Q: What does GGA-PBEsol give for Pb3SeTe2(010) (space group Pmmn, #59) (9.5-Å-thick slab)?
A: The electron affinity is 3.82 eV.

Q: What does CAM-B3LYP give for Y3ScO6 (space group R-3)?
A: The computed maximum bandgap in the neighbourhood of the Fermi energy is 9.345 eV and the computed HOMO-LUMO gap is 9.345 eV.

Measurements on undoped HfO2 (phase not stated) find a band gap of 5.8 eV.
Q: What does HSE give for the W_Hf defect in cotunnite HfO2 (space group Pnma, #62) (site fraction 1/8) (remark: doubtful)?
A: The computed maximum bandgap in the neighbourhood of the Fermi energy is 2.182 eV.

Q: What does HSE give for a (100)-oriented film of BeCN2 (slab thickness of about 9 Å, indexed in the ordered cell, C atoms nearest the surface replaced with Si)?
A: The computed smallest valence-to-conduction band gap at the same k-point is 1.296 eV.

Q: What does r2SCAN+D3(BJ) give for a sheet of TiF (space group R-3m) (2 layers)?
A: The electronic DOS in a window of about ±0.2 eV centered on the Fermi energy is 0.326 states/eV per atom.

Experiment gives CdIn2Se4 (α, P-42m) a band gap of 1.51 eV (indirect, absorption edge).
Q: What does HSE give for CdIn2Se4 (space group Fmm2, #42)?
A: The computed maximum bandgap in the neighbourhood of the Fermi energy is 1.738 eV and the computed HOMO-LUMO gap is 1.738 eV.

Q: What does GGA-PBEsol give for a neutral Pd vacancy in PdIn2 (space group I4/mcm) (24-atom cell)?
A: The electronic DOS in a window of about ±0.4 eV centered on the Fermi energy is 0.435 states/eV per atom.

Task: estimate the r2SCAN+rVV10 result for CdHg2SeO6(100) (space group P-1, #2) (11.9-Å-thick slab).
Answer: E_vac − E_VBM 7.16 eV

Q: What does MACE-MPA-0 (machine-learned potential) give for Sc3RuCoAlGa3 (space group P-6, #174)?
A: The c44 is 65.98 GPa, the maximum phonon frequency at Γ (simulation cell) is 283.6 1/cm, the mixing enthalpy with respect to P-6 Sc3RuCoGa4 and P-6 Sc3RuCoAl4 is 30.43 meV per atom, the Poisson's ratio (Voigt–Reuss–Hill average) is 0.267, the longitudinal sound speed in the polycrystalline material is 5.596 km s⁻¹ and the speed of sound (shear waves, polycrystal) is 3.156 km s⁻¹.

Task: estimate the GGA-PBEsol result for the Co_Al defect (site 2 of 2) in Sc3In3Al2N8 (space group P3m1, #156) (site fraction 1/4).
Answer: total magnetization of the cell 4 μB and maximum atom-resolved spin moment 2.484 μB

Task: estimate the vdW-DF3-opt2 result for Cd2HgS2Se(100) (space group Cmc21, #36) (12.6-Å-thick slab).
Answer: E_vac − E_VBM 5.87 eV

Task: estimate the r²SCAN result for the Br_Se defect (next to 3 Bi) in a sheet of Ge2Bi2Se5 (with 5% bromine) (remark: doubtful: the cells may differ in a second way, such as a distortion that only some of them made, so their differences needn't come from the stated change).
Answer: computed maximum bandgap in the neighbourhood of the Fermi energy 0.864 eV

Q: What does HSE give for BaSr2Ca3(110) (space group P4/mmm, #123) (6.5-Å-thick slab)?
A: The electronic DOS in a window of about ±0.2 eV centered on the Fermi energy is 1.133 states/eV per atom.

Q: What does r2SCAN+D3(BJ) give for P substituting for Se (site 2 of 6) in In3AlSe6 (space group Cm) (1 in 18)?
A: The total magnetization of the cell is 1 μB and the maximum atom-resolved spin moment is 0.525 μB.

Q: What does r²SCAN give for the Ge_Al defect in PdAl (space group P213, #198) (site fraction 1/16) (remark: doubtful)?
A: The substitutional energy is 0.96 eV.

Task: estimate the vdW-DF3-opt1 result for Cd2SnGeAs4 (space group P-42m).
Answer: electronic DOS in a window of about ±0.4 eV centered on the Fermi energy 0.218 states/eV per atom

Q: What does HSE give for the B_C defect in K2NaAg3C6N6 (space group P-31m, #162) (site fraction 1/12)?
A: The computed maximum bandgap in the neighbourhood of the Fermi energy is 2.463 eV, the computed HOMO-LUMO gap is 1.151 eV, the total magnetization of the cell is 1 μB and the maximum atom-resolved spin moment is 0.103 μB.

Q: What does r²SCAN give for the Hf_Sc defect (site 3 of 3) in Sc5AlN6 (space group P-3m1, #164) (site fraction 1/20)?
A: The unit-cell edge length a is 3.134 Å, the length of lattice vector c is 15.32 Å, the average nearest-neighbor distance at the 6-coordinate dopant site is 2.206 Å and the change in average atomic volume is 0.001 %.

Task: estimate the DD-RSH-CAM result for the Br_I defect in Rb3OI (space group P63/mmc, #194) (site fraction 1/6).
Answer: computed maximum bandgap in the neighbourhood of the Fermi energy 3.822 eV and computed HOMO-LUMO gap 3.822 eV

Q: What does DFT-LDA give for the (110) surface of Ti2Pd2AlSb (space group I-42d) (8.5 Å film)?
A: The WF is 4.05 eV.

Task: estimate the r²SCAN result for Rh5Al (space group Cmmm, #65).
Answer: unit-cell edge length a 3.791 Å, b-axis lattice constant 11.44 Å, length of lattice vector c 3.789 Å, density 10.94 g cm⁻³, average distance from each atom to its closest neighbor 2.680 Å and shortest nearest-neighbor distance 2.680 Å

Q: What does r²SCAN give for the neutral V_Co defect (site 1 of 4) in TaNbW2Co8 (space group P3m1, #156) (36-atom host supercell, chemical potentials taken from the elemental phases) (remark: doubtful: the cells may be in different spin or electronic states, so their differences needn't come from the stated change)?
A: The defect formation energy is -1.51 eV.

Q: What does HISS give for Rb2PdH2 (space group I4/mmm, #139)?
A: The computed bandgap is 1.93 eV.

Task: estimate the HSE result for Zr2FeIn(110) (space group P4/mmm, #123) (8.9-Å-thick slab) (remark: doubtful: it includes the strain energy of another functional's geometry).
Answer: γ_surf 1.52 J/m2

Task: estimate the HSE12 result for Ga5P4Sb (space group Cm, #8).
Answer: computed bandgap 1.74 eV

Q: What does HSE give for ScInS2(11-20) (space group R-3m, #166) (7.4-Å-thick slab)?
A: The average distance from each atom to its closest neighbor is 2.605 Å, the z_max − z_min of the slab's atomic positions is 5.791 Å and the shortest nearest-neighbor distance is 2.427 Å.

Task: estimate the rVV10 result for Ga2TeS (space group P63mc, #186).
Answer: V/N 27.0 Å3/atom

Q: What does HSE give for the neutral V_Sc defect (next to 2 C, 1 P and 3 Se) in Sc6C2PSe3 (space group P-1, #2) (36-atom host supercell, chemical potentials taken from the elemental phases) (remark: doubtful: it includes the strain energy of another functional's geometry)?
A: The defect formation energy is 4.50 eV.

Task: estimate the GGA-PBEsol result for LaSeO3F(001) (space group P21/m, #11) (6.7-Å-thick slab).
Answer: electron affinity 1.69 eV

Task: estimate the HSE result for a vanadium dopant on a Ti site in Ti4N5 (space group I4/m, #87) (site fraction 1/16).
Answer: electronic DOS in a window of about ±0.4 eV centered on the Fermi energy 0.189 states/eV per atom

Task: estimate the r2SCAN+rVV10 result for Mn substituting for Cu in Cu3Sn (space group P63/mmc) (16.7% Mn).
Answer: electronic DOS in a window of about ±0.4 eV centered on the Fermi energy 0.309 states/eV per atom, DOS spin polarization near E_F -17.95 %, total magnetization of the cell 4.107 μB and maximum atom-resolved spin moment 3.952 μB

Q: What does DFT-LDA give for KNaZnCdBiSb (space group Cm)?
A: The electronic DOS in a window of about ±0.4 eV centered on the Fermi energy is 0.083 states/eV per atom.